Calculations on C13H15NOS2 (P21, No. 4) with r2SCAN+rVV10 yield a shear modulus of 4.0 GPa, a Young's modulus of 10.4 GPa, a Poisson ratio of 0.32, a density of 1.44 g/cm³, a hydrostatic bulk modulus of 9.4 GPa and a universal anisotropy index of 2.4. With r2SCAN, we obtain for La3Ni2Zn2 (C2/m, No. 12) a volume of 23.6 Å³ per atom. With r2SCAN+rVV10, we obtain for C20H20MnN6O10 (P-1, No. 2) an electrons per atom (filled shells, Mn 3d) of 5.2, a band centre from the valence band top (filled shells, Mn 3d) of -2.06 eV, an electrons per atom (filled shells, C 2p) of 2.5, a band centre from the valence band top (filled shells, C 2p) of -6.34 eV, an electrons per atom (filled shells, O 2p) of 4.6 and a band centre from the valence band top (filled shells, O 2p) of -5.32 eV. With r2SCAN, we obtain for Y4AlSeS2 (P2/m, No. 10) an interband ε2 (0.5 eV) of 31, an interband ε2 (0.75 eV) of 25, an interband ε2 (1 eV) of 22, an interband ε2 (1.25 eV) of 17, an interband ε2 (1.5 eV) of 13 and an interband ε2 (2 eV) of 9.7. Calculations on Ni(H2PO2)2·6H2O (C2/c, No. 15) with r2SCAN+rVV10 yield a calculated band gap of 3.62 eV. With r2SCAN+rVV10, we obtain for Ba2HgBi2 (Cmc21, No. 36) an interband ε2 (0.5 eV) of 5.3, an interband ε2 (0.75 eV) of 5.9, an interband ε2 (1 eV) of 5.9, an interband ε2 (1.25 eV) of 6.1, an interband ε2 (1.5 eV) of 9.6 and an interband ε2 (2 eV) of 17. With r2SCAN, we obtain for ordered TiGe1.5Si0.5 (Pmma, No. 51) a reflectance (450 nm) of 53 %, a reflectance (550 nm) of 52 %, a reflectance (633 nm) of 53 % and a reflectance (650 nm) of 53 %. Calculations on Cs3RbK2H6 (C2/m, No. 12) with r2SCAN + spin-orbit coupling yield a valence spin splitting of 0.00 meV, a valence spin splitting coefficient α of 0.00 eV Å, a conduction spin splitting of 0.00 meV and a conduction spin splitting coefficient α of 0.00 eV Å.